Compound	Space group	System	Functional	Volume [Å³/atom]
W2S3Se	R3m	R3m order with 5% unlike pairs	r2SCAN+D3(BJ)	18.6
V3Mn5Co3Zn	P3m1	-	SevenNet-l3i5 (machine-learned potential)	11.8
Sc5Bi4Se	Immm	-	r²SCAN	25.9
HfZr2TiN2	Pm	-	r²SCAN	15.0